Q: What does ωB97M-V//ωB97X-D3(BJ) give for the gas-phase dissociation Si(NMe2)2(OEt)⁺ → Si(NMe2)2⁺ + OEt (remark: not checked against measurements; a structure keeps a stray imaginary mode)?
A: The dissociation energy at 0 K is 5.18 eV.

Q: What does HSE06 + Boltzmann transport with a constant relaxation time give for HfNiGe (Pnma) (structure optimized with r2SCAN, axes chosen so that c > a > b) (remark: the same calculation in r2SCAN missed its lab check on Hall coefficients for a constant mean free path; its Fermi surface is small, so slight doping could change this greatly; so anisotropic that a polycrystal's value can lie far from the mean)?
A: The ordinary weak-field Hall coefficient at 295 K (negative if electron-like) (field along a) is -258 ×10⁻¹⁰ m³/C, the ordinary weak-field Hall coefficient at 295 K (negative if electron-like) (field along b) is 61.3 ×10⁻¹⁰ m³/C, the ordinary weak-field Hall coefficient at 295 K (negative if electron-like) (field along c) is 127 ×10⁻¹⁰ m³/C and the ordinary weak-field Hall coefficient at 295 K (negative if electron-like) (averaged over directions) is -23.3 ×10⁻¹⁰ m³/C.

Q: What does r2SCAN-D4/SMD//B3LYP-D4 give for the aqueous oxidation of the Si-H bond of Si(OSiH3)(SiH3)2-H (a cluster model of silicon's native oxide) by HO2⁻ (3 further explicit waters, etchant at 1 mol/L, multistep oxidation) (remark: this method missed its lab check; no saddle was found, so a constrained structure stands in for it)?
A: The Gibbs energy of the first transition state relative to the separated reactants (Si-O forms, 25 °C) is 22.7 kJ/mol.

Q: What does HSE06 + Boltzmann transport with a constant relaxation time give for LiPtAl2 (Fm-3m) (r²SCAN geometry) (remark: the same calculation in r2SCAN missed its lab check on Hall coefficients for a constant mean free path)?
A: The ordinary weak-field Hall coefficient at 295 K (negative if electron-like) is 1.76 ×10⁻¹⁰ m³/C.

Q: What does LAK on r2SCAN geometries give for a Ga atom (neighbours O at 1.86, 1.93, 1.98 and 1.99 Å; nearest metal Ga at 2.83 Å; 1.75 Å from the defect) with the most spin in its sphere at an O vacancy (charge +1; the missing O was bonded to 1 Ga and 2 Zn; nearest metals Ga at 1.8 Å, Zn at 2.1 Å, Zn at 2.3 Å, Zn at 3.2 Å and Ga at 3.4 Å) in amorphous Ga-Zn mixed oxide with a molar Ga-to-Zn ratio of 1:2 (remark: a learned potential made the glass; it may ionize in a larger cell; this form is never the stable one in HSE06)?
A: The net s spin on the atom (in its PAW sphere) is 0.078 electrons, the net p spin on the atom (in its PAW sphere) is 0.053 electrons and the net d spin on the atom (in its PAW sphere) is 0.007 electrons.

Task: estimate the PBE0-D3(BJ)//ωB97X-D3(BJ) result for the gas-phase abstraction Ir(EtCp)(cod) + OH → Ir(cyclo[C(CHCH3)CHCHCHCH])(cod) + H2O (cod: 1,5-cyclooctadiene) (remark: the same calculation in ωB97M-V missed its lab check on activation energies).
Answer: activation enthalpy at 298 K (from separated reactants, doublet path) -32.1 kJ/mol

Task: estimate the r2SCAN+rVV10 with HSE06 band edges result for the point defect Ni_i in 2H-WSe2 (remark: a lower state may be missing; less sure for a partly filled d or f shell).
Answer: transition level above valence band (+1/0) 0.17 eV and transition level below conduction band (+1/0) 1.33 eV

Q: What does PBE0-D3(BJ)/SMD//B3LYP-D4 with 12 explicit outer waters give for the reaction [Zn(C2H3N3)(H2O)5]²⁺ ⇌ [Zn(C2H2N3)(H2O)5]⁺ + H⁺ in aqueous solution (ligand, in any protonation state: 1,2,4-triazole) (remark: the same calculation in ωB97M-V/SMD missed its lab check; the method's mean absolute error on like measurements is 2.2 log units)?
A: The pKa at 25 °C is 6.5.

Q: What does r2SCAN-D4//ωB97X-D3(BJ) give for the gas-phase dissociative ionization e⁻ + Ti(NHMe)(OMe)3 → Ti(OMe)3 + NHMe⁺ (rearranged) + 2 e⁻ (remark: not checked against measurements)?
A: The thermochemical threshold energy at 0 K is 9.41 eV.

Task: estimate the r2SCAN meta-GGA result for an O atom (bonded to 1 In, 1 Ga and 1 Zn; 3.34 Å from the defect) at an O vacancy (charge 0; the missing O was bonded to 1 In, 1 Ga and 2 Zn; nearest metals Ga at 1.7 Å, Zn at 1.9 Å, Zn at 2.0 Å, In at 2.9 Å and Ga at 3.2 Å) in amorphous InGaZnO_x (In/Ga/Zn molar ratio 4/2/3) (remark: such values missed their lab check; a learned potential made the glass).
Answer: quadrupole coupling C_Q of ¹⁷O 5.53 MHz and field-gradient asymmetry η 0.26

Task: estimate the rev-vdW-DF2 result for decomposition of adsorbed CH3NH2 to adsorbed CH3 and adsorbed NH2 on the Rh(111) surface (remark: not checked against measurements).
Answer: reaction energy (each species adsorbed separately) 0.15 eV

Q: What does transition-state theory on optB88-vdW//r2SCAN+rVV10 give for the reaction Mo(PhEt)2 → C16H19Mo* + H* (by C-H scission, on the surface's metal atoms; Mo(PhEt)2 = bis(ethylbenzene)molybdenum) at a full inhibitor layer of bis(dimethylamino)dimethylsilane (bound by SiMe2(NMe2)2 → SiC4H12N* + C2H6N*; 1.1 per nm²) on bare TiN(100) surface (supercell area 1.78 nm², p_gas = 10 Pa) (remark: not checked against measurements; with estimated vibrations)?
A: The Arrhenius activation energy of the reaction from the adsorbed state (250 °C) is 1.79 eV, the log10 of the rate constant of the reaction from the adsorbed state in s⁻¹ (250 °C) is -4.4 and the log10 of the reverse rate constant in s⁻¹ (250 °C) is 11.4.

Task: estimate the r2SCAN ΔSCF on r2SCAN+rVV10 geometries result for a Si atom (bonded to 3 H and N; Si-N 1.78 Å) of intact adsorbed trisilylamine on bare amorphous InGaZnO4 (coverage 0.86 per nm²) (remark: not checked against measurements; one small patch, and a learned potential made the glass; at best metastable, as a reacted form is lower).
Answer: core-level Si 2p3/2 binding-energy shift (relative to Si bonded to 3 H and N in gaseous SiH3(NSi2H6)) -0.55 eV, initial-state part of the Si 2p3/2 shift (relative to Si bonded to 3 H and N in gaseous SiH3(NSi2H6)) 0.61 eV and final-state (screening) part of the Si 2p3/2 shift (relative to Si bonded to 3 H and N in gaseous SiH3(NSi2H6)) -1.16 eV

Q: What does ωB97M-V//r2SCAN+rVV10 give for the reaction [C8H11O2Si]* + Ru(tmm)(CO)3 → [C8H11O2Si]Ru(tmm)(CO)2* + CO (Ru(tmm)(CO)3 = tricarbonyl(trimethylenemethane)ruthenium) at a full inhibitor layer of trimethoxy(phenyl)silane (bound by SiPh(OMe)3 + H* → SiC8H11O2* + CH4O; 2.1 per nm²), less one molecule per cell, on amorphous SiO2 film surface with an areal OH density of 4.1/nm² (cell footprint 1.45 nm²) (remark: not checked against measurements; one patch of a glass that a learned potential made; the reference layer relaxed to a lower form; the separated products may be too high; the slab has a lower form)?
A: The reaction energy (from the separated reactants to the separated products) is 0.96 eV.

Q: What does r2SCAN on r2SCAN+rVV10 geometries give for the reaction Si-N + NH3 → Si-NH2 + H-N of one molecule with one Si-N bond in vitreous Si2N2O (scission of a representative 1.72 Å bond, with 4 N around the attacked silicon and 3 Si around the leaving nitrogen, whose other bonds lie 118° and 128° from it) (remark: not checked against measurements; a learned potential made the glass)?
A: The energy of the molecule beside the bond before it reacts (relative to the free gas and the empty glass) is 1.04 eV.

Q: What does vdW-DF2 give for Ti(OiPr)4 adsorbed on bare NiSi(010), in the setting Pnma, whose b is the shortest axis (molecularly adsorbed at 0.44 per nm²) (remark: not checked against measurements; partly dissociated, with a bond stretched by over 18%; the thin slab distorts; the surface is metastable, as it has a lower form)?
A: The adsorption energy (negative if bound) is -1.69 eV.

Task: estimate the RPBE result for the point defect Fe_Au in Au.
Answer: local moment on the solute 3.2 μB and change in the total moment from the defect 3.1 μB

Task: estimate the ωB97M-V//ωB97X-D3(BJ) result for the gas-phase ion-pair formation e⁻ + SnMe3(OSiMe3) → SnMe3⁺ + OSiMe3⁻ + e⁻ (remark: not checked against measurements).
Answer: thermochemical threshold energy at 0 K 7.75 eV

Q: What does harmonic transition-state theory on rev-vdW-DF2 give for the elementary step Al(C2H5)Br* → AlBr* + C2H5* on Al-terminated γ-phase TiAl(110) (remark: this method missed its lab check on barriers)?
A: The log10 of the forward rate constant in s⁻¹ (200 °C) is 8.0, the log10 of the forward rate constant in s⁻¹ (300 °C) is 8.7, the log10 of the forward rate constant in s⁻¹ (400 °C) is 9.2 and the log10 of the backward rate constant in s⁻¹ (300 °C, per site at unit coverages) is 11.6.

Task: estimate the harmonic transition-state theory on rev-vdW-DF2 result for the reaction acac* → CH3C(CH)O* + CH3CO* on Al/Rh-terminated RhAl(110) (acac: acetylacetonate) (remark: this method missed its lab check on barriers).
Answer: log10 of the forward rate constant in s⁻¹ (200 °C) 6.8, log10 of the forward rate constant in s⁻¹ (300 °C) 8.0, log10 of the forward rate constant in s⁻¹ (400 °C) 8.8 and log10 of the backward rate constant in s⁻¹ (300 °C, per site at unit coverages) 7.0

Task: estimate the B3LYP-D4/C-PCM with no outer waters result for [ScCl2(H2O)5]+ in aqueous media (pentagonal bipyramid, spin multiplicity 1).
Answer: highest harmonic wavenumber 3837 cm-1

Q: What does rev-vdW-DF2 give for MoH2Cp adsorbed on Si-terminated Mo5Si3(110) (remark: this method missed its lab check)?
A: The formation energy (against Mo(s), CH4(g) and H2(g)) is 3.54 eV.

Task: estimate the r2SCAN on PBEsol geometries result for chlorine interstitial at a screw dislocation with Burgers vector b = 1/2⟨111⟩ in Mo (Im-3m) (slip vector 1/2⟨111⟩, line sense along ⟨111⟩, one defect per 8.1 Å of dislocation length) (remark: this method missed its lab check in other metals).
Answer: binding energy to the dislocation (positive if they attract) 3.51 eV

Q: What does B2GP-PLYP-D3(BJ)//ωB97X-D3(BJ) give for gaseous Rh(NMe2)2 (name: bis(dimethylamido)rhodium) (remark: not checked against measurements)?
A: The vertical ionization energy is 7.37 eV and the vertical electron affinity is 1.05 eV.

Q: What does ωB97M-V//ωB97X-D3(BJ) give for the gas-phase dissociation AlCl2(NHMe)⁺ → AlCl(NHMe) + Cl⁺ (remark: not checked against measurements)?
A: The dissociation energy at 0 K is 9.20 eV.

Task: estimate the RPBE//rev-vdW-DF2 result for the reaction Ru(EtCp)(dmpd)* → Ru(cyclo[C(CHCH3)CHCHCHCH])(dmpd)* + H* on Ru(0001) precovered with 0.6 (EtCp) per nm² (1.59 nm² cell, dmpd: 2,4-dimethylpentadienyl) (remark: any barrier to entering the layer is left out).
Answer: energy of the transition state relative to the gas-phase reactant 1.54 eV

Task: estimate the one-shot HSE06 on r2SCAN+rVV10 orbitals and geometries result for an unsupported (001) nanosheet comprising 6 cationic layers of t-ZrO2 (P42/nmc) (hkl in the 3.6 × 3.6 × 5.2 Å cell setting, NH-for-O substitution at 1 per 26 Å² on each face) (remark: not checked against measurements; sensitive to the arrangement of H; the k-mesh can miss a band edge).
Answer: electron affinity (from the bulk band edge, mean of both faces) 2.05 eV

Task: estimate the DD-PBE0 result for nitrogen substituting for oxygen in amorphous indium gallium oxide with In:Ga = 1:5 (for EF at the conduction band minimum and ½N2 and ½O2 reservoirs, at the oxygen site formerly bound to gallium at 1.87, 1.91 and 1.92 Å) (remark: a learned potential made the glass; not checked against measurements, and a related check on crystals missed; a single hole may be bound too weakly; one site in one model).
Answer: formation energy (charge 0) 4.24 eV

Task: estimate the r2SCAN+rVV10 result for acetic acid on clean W(110) (coverage 0.88 per nm², reacted: split into C2H4O (on W) and O (on W), 1 C-O bond opened) (remark: this method missed its lab check; other products may be lower).
Answer: reactive adsorption energy from the gas (negative if exothermic) -3.25 eV

Task: estimate the HSE06 hybrid DFT result for a Si atom (bonded to 3 Si at 2.35 to 2.42 Å; 0.0 Å from the defect's centre; 0.4 Å into the Si from the Si/SiO2 interface at the channel's lower face) at a Si dangling bond (backed by three Si) (charge -1; 0.4 Å into the Si from the Si/SiO2 interface at the channel's lower face) in a stack of La-doped HfO2/SiO2 on Si(001) (remark: one small model of the interface).
Answer: intrinsic-atomic-orbital (IAO) charge of Si (ground state) -0.34 e

Task: estimate the transition-state theory on RPBE with r2SCAN+rVV10's prefactor result for O/Al(111) (single adatom) (remark: the same calculation in r2SCAN+rVV10 missed its lab check on barriers).
Answer: rate per path of hopping in the easiest direction (25 °C) 4.7 s⁻¹, rate per path of hopping in the easiest direction (100 °C) 1400 s⁻¹, rate per path of hopping in the easiest direction (250 °C) 900000 s⁻¹ and rate per path of hopping in the easiest direction (400 °C) 3.3e+07 s⁻¹

Q: What does r2SCAN meta-GGA give for polar orthorhombic (Pca21) ZrO2 with Si on 6.25% of the cation sites (clamped to the polar phase's (001) plane at +1% biaxial strain, in its own lowest orientation, one quasi-random Zr30Si2O64 cell) (remark: not checked against measurements; the best-oriented polar phase is strongly distorted)?
A: The shortest edge of the pseudocubic cell is 5.039 Å, the middle edge of the pseudocubic cell is 5.110 Å and the longest edge of the pseudocubic cell is 5.382 Å.